* La2ZnO2 in I4/mmm, neutral La self-interstitial, supercell size: 25 atoms: HSE06 density of states within about 0.4 eV of the Fermi level 0.356 states/eV per atom
* ordered MgS0.5Te0.5 in R3m, neutral S self-interstitial, supercell size: 64 atoms: HISS+SOC calculated widest gap near the Fermi level 2.472 eV, calculated gap between filled and empty levels 2.472 eV
* BiInO3 in Pna21, (100) surface, 6.0 Å film: HSE06 calculated smallest direct gap 3.804 eV
* CoAgCu2 (11-20) in R3m, 3.9 Å thick: r2SCAN mean distance to the nearest neighbour 2.437 Å, distance between the film's outermost nuclei 2.987 Å, shortest distance between two atoms 2.112 Å
* Hf3Ti7Ga3Sb3 in P-62m, neutral Sb self-interstitial, pure-element reservoirs, 32-atom supercell: PBEsol defect formation energy 0.01 eV
* L12 TiPt3, substitutional Ru on the Ti site, 1-in-8 replacement: LDA spin polarisation near the Fermi level -8.63 %, net spin moment of the cell 3.384 μB, largest spin moment on one atom 1.797 μB
* ScTaAu8 in P4/m: HISS+SOC calculated band gap 0.00 eV
* Sc3Ir6Al2Ga19 in C2, near pair: PBEsol density of states within about 0.4 eV of the Fermi level 0.419 states/eV per atom
* Ba2IrZnO6 in Fm-3m: optB88-vdW (remark: not the ground state; doubtful: the moment doesn't fit the electron count, so bands are partly filled on this k-mesh) largest spin moment on one atom 1.330 μB
* CoAuIn3 in P3m1, (11-20) surface, 4.5 Å film: r2SCAN work function 4.26 eV
* Cu4ZrS4 (001) in I-42m, 16.0 Å thick: r2SCAN surface energy 0.23 J/m²
* Sr2AuSb in Fm-3m, neutral Au monovacancy, pure-element reservoirs, 32-atom supercell: LDA (remark: doubtful: it includes the strain energy of another functional's geometry) defect formation energy 0.94 eV